First-principles data

Cr₄C₃ (No. 12) was studied in r²SCAN, where its net magnetization equals 0.00 μ_B/atom.